Simulation summary

1. LiNbPtZn (F-43m, No. 216): GGA-PBEsol (remark: doubtful) static dielectric constant κ 36.8